First-principles data

mTASK predicts that rhombohedral LiNiC₂O₆ in R3̄, no. 148 has a net magnetic moment of 0.3 μB per atom.
MS-B86bl gives hexagonal Mn₃CoRuGe₃ in P6₃22, no. 182 a density of states within about 0.4 eV of the Fermi level of 0.653 states/eV per atom, a spin polarisation near the Fermi level of -36.91 % and a largest spin moment on one atom of 3.378 μB.
evGW0@r2SCAN predicts that BClBrI in P21/m (+1% biaxial strain in the (010) plane, other dimensions held) has a calculated smallest direct gap of 6.938 eV.
EV93 gives monoclinic C₈H₈As₂Se₂ in C2/c, no. 15 (P = 3 GPa) a calculated smallest direct gap of 0.649 eV.